Simulation summary

r2SCAN ΔSCF on r2SCAN+rVV10 geometries predicts that a surface Co atom (bonded to 9 Co, and to Cl of the adsorbate; level with the adsorbate-free surface's top heavy atom; one of 6 alike) beside reacted GaCl3 (split into ClGa (on Co) and 2 × Cl (on Co)) on bare Co(0001) (coverage 1.19 per nm²) (remark: its lab check passed, but had no case like this; its calibration, in a metal, may not carry over; other products may be lower; about the mean of a spin-split line) has a Co 2p3/2 binding energy (referenced to the Fermi level, calibrated to one measured line) of 778.27 eV.